Calculated properties

Crystal & Case & Functional & Remark & Energy difference between heaped or upright and flat-lying structures (former minus latter) [eV] \\
\hline
a 2-atom Bi cluster on monolayer 1T-SnS2 & unreacted with the surface & HSE06+D3(BJ)//r²SCAN+rVV10 & the same calculation in r2SCAN+rVV10 missed its lab check & 0.20 \\
a 4-atom Sb cluster on monolayer MoSe2 & unreacted with the surface & rev-vdW-DF2 & the same calculation in r2SCAN+rVV10 missed its lab check & -1.66 \\